Simulation summary

With DFT (r2SCAN), we obtain for ScZrCo<sub>2</sub>Si<sub>2</sub> (Pmn2<sub>1</sub>, orthorhombic) a density of 5.83 g/cm3, an E<sub>hull</sub> (compound itself excluded from the hull) of -6 meV atom⁻¹, an atomisation energy per atom of 5.56 eV atom⁻¹ and an electronic density of states at the Fermi level N(E<sub>F</sub>) of 0.23 per eV per atom.
Calculations on BeGaAl<sub>2</sub>GeN<sub>5</sub> (Cmc2<sub>1</sub>, orthorhombic) with DFT (r2SCAN) yield a density of 4.50 g/cm3, an E<sub>hull</sub> (compound itself excluded from the hull) of 39 meV atom⁻¹ and an atomisation energy per atom of 5.21 eV atom⁻¹.